{"compound": "SnGe8Pb3", "space_group": "Pmm2", "method": "HSE", "cell volume per atom [Å^3/atom]": 28.2}